Computed values

| Crystal | Space group | Case | Functional | Remark | Result |
|---|---|---|---|---|---|
| ordered Ga0.5Al0.5P | P3m1, #156 | - | DFT-r2SCAN | without LO-TO splitting | top zone-centre optical mode 453 cm⁻¹ |
| 2H-CuInO2 | P63/mmc | +3% uniaxial strain along [0001] | AM05 | - | strain energy Es 8.857 meV per atom |
| LaGdB12 | Fm-3m, #225 | +2% axial strain along [110] at fixed cross-section | MACE-MPA-0 (machine-learned potential) | - | strain energy Es 3.738 meV per atom; axial stress under uniaxial loading (tensile positive) 5.856 GPa |
| ordered In0.75Ga0.25P | P-43m, #215 | - | DFT-PBE | - | V/N 24.9 Å3/atom |
| α-elemental bismuth | - | under uniaxial strain of +3% in the [1-100] direction | DFT-r2SCAN | doubtful: the cells may differ in a second way, such as a distortion that only some of them made, so their differences needn't come from the stated change | DOS within ~0.2 eV of EF 0.047 states/eV per atom |
| HfZrCN | P-6m2 | -3% biaxial strain in the (0001) plane | AM05 | - | total DOS at the Fermi energy 0.252 states/eV per atom; strain energy Es 41.96 meV per atom; mean biaxial stress (tension positive) -19.24 GPa |
| manganese(IV) oxide | Fm-3m, #225 | - | DFT-PBEsol | - | net magnetization 1.00 Bohr magnetons per atom |
| Cs3NbO8 | I-42m, #121 | - | DFT-r2SCAN | - | frequency of the lowest Γ-point optical mode (negative values denote imaginary frequencies) 41.10 cm⁻¹; mean electronic dielectric constant ε∞ 2.811; long-wavelength index of refraction (isotropic average) 1.677; birefringence Δn (ne − no) 0.002 |
| ordered Cd0.5Hg0.5Br2 | P-4m2, #115 | (001) biaxial strain, ε = +0.75% | HSE06@PBE | - | calculated Eg 2.77 eV |
| LiInBiCl | P-6m2 | - | PET-MAD-S 1.6 (machine-learned potential) | without LO-TO splitting | top zone-centre optical mode 238 cm⁻¹ |
| ScPb2TaO6 | Amm2 | -0.5% uniaxial strain along [001] | DFT-PBEsol | - | distance from Ta to its farthest first-shell neighbor 1.960 Å; average transverse strain 0.111 % |
| ZrTiNbN3 | P3m1, #156 | - | PET-OMat-S (machine-learned potential) | - | bulk modulus K 265 GPa |
| Bi3ScO6 | P3m1, #156 | - | HSEsol | - | calculated smallest direct gap 2.521 eV |
| Cs2PbSnBr6 | Fm-3m, #225 | under uniaxial strain of +0.8% in the [001] direction | DFT-PBEsol | - | reciprocal of the direction-averaged inverse hole effective mass 0.078 m_0; strain energy Es 0.381 meV per atom; axial stress under uniaxial loading (tensile positive) 0.405 GPa |
| tungsten triselenide | P4/ncc, #130 | - | LAK | - | electron effective mass m* 0.40 m_0 |
| niggliite (PtSn) | - | -3% axial strain along [11-20] at fixed cross-section | DFT-PBEsol | - | DOS within ~0.2 eV of EF 0.354 states/eV per atom; average vF 9.844 10⁵ m/s; strain energy Es 10.72 meV per atom; axial stress under uniaxial loading (tensile positive) -5.880 GPa |